Computed values

When Tl2BiPuS4 in #10 is calculated with r²SCAN+rVV10, the average Bader volume of Tl is 29.9 Å^3, the average Bader volume of Bi is 22.1 Å^3, the average Bader volume of Pu is 20.6 Å^3 and the average Bader volume of S is 28.1 Å^3.
When zircon-type NbBO4 is calculated with DFT-r2SCAN, the energy offset between the first and second valence bands is 0.39 eV.